First-principles data

Compound  Symmetry  Functional  Remark  Second-order elastic constant C46 [GPa]
Zn3GeF8  Cm  r2SCAN meta-GGA  elastically unstable  0.8